Calculated properties

compound  case  functional  remark  quadrupole coupling C_Q of ¹⁷O [MHz]
amorphous InGaZnO4 of low density (5.53 g/cm³)  O atom (bonded to 3 In; 2.68 Å from the defect) at an O vacancy holding one H (charge +1; as H on metal; the missing O was bonded to 3 In and 1 Ga; nearest metals Ga at 1.9 Å, In at 2.5 Å, In at 2.5 Å, In at 2.6 Å and Ga at 3.3 Å)  HSE06 on r2SCAN geometries  such values missed their lab check; a learned potential made the glass  3.38